Calculated properties

r2SCAN run on BaSr2Ag3 (#123) finished: formation energy from the elements = -0.23 eV per atom
r2SCAN run on Sc3CrC4 (#71) finished: ω_p = 1.23 eV, root-mean-square Fermi velocity = 3.07 ×10⁵ m/s, bulk resistivity × electron mean free path = 122 ×10⁻¹⁶ Ω m², min. plasma freq. = 1.09 eV, plasma frequency along the direction where it is highest = 1.45 eV, ρλ product along the best axis = 103 ×10⁻¹⁶ Ω m²